Rh3Pd (space group P4/mmm), (110) surface, 3.8 Å film by HSE06 (remark: doubtful: it includes the strain energy of another functional's geometry) -> surface energy 2.31 J/m²
tetragonal AgCuW (space group I4mm) by r2SCAN -> lattice constant a 2.729 Å, lattice constant c 11.87 Å, density 13.35 g/cm³, mean distance to the nearest neighbour 2.671 Å, shortest distance between two atoms 2.643 Å
trigonal Al6La2Zn3 (space group P31m), substitutional Hf on the La site (HfLa), 1 out of 6 by OFR2 (remark: doubtful: it includes the strain energy of another functional's geometry) -> substitution energy 2.05 eV
trigonal Cs2F6Pb (space group P-3m1), (10-10) face, 11.1 Å thick layer by HSE06 -> ionization potential 8.79 eV
InAlPSb (space group Cc) by HSE06 -> lattice constant a 8.519 Å, lattice constant b 8.517 Å, lattice constant c 7.269 Å, density 4.528 g/cm³, mean distance to the nearest neighbour 2.503 Å, β of the conventional cell 125.0 °
Mg6Si2SO (space group C2/m) by PBEsol (remark: doubtful: the cell and its end members may not have kept one structure) -> energy of mixing from Mg3SiO and Mg3SiS in the Imma structure 37.09 meV/atom
orthorhombic yttrium orthoaluminate (YAlO3) (space group Pmc2_1) by SevenNet-l3i5 (machine-learned potential) -> bulk modulus 147 GPa [measured: YAlO3 (Pnma): bulk modulus = 192 GPa]
monoclinic Ge3SiTi2 (space group Pm) by r2SCAN -> density 6.062 g/cm³, mean distance to the nearest neighbour 2.582 Å, mean distance from Si to its 8 nearest neighbours 2.641 Å, mean distance from Ge to its 8 nearest neighbours 2.688 Å